First-principles data

Crystal	Space group	Theory	Result
Bi3RuO7	P-1	HSE06 hybrid DFT	largest atomic moment 1.54 μB; magnetisation 0.00 T; lead of parallel spins over the best other order -72 meV per magnetic atom
SrOsO3	Pnma	r2SCAN meta-GGA	density 8.77 g/cm³; energy above competing phases 70 meV/atom; cohesive energy 5.60 eV/atom; states at Fermi level 0.22 per eV per atom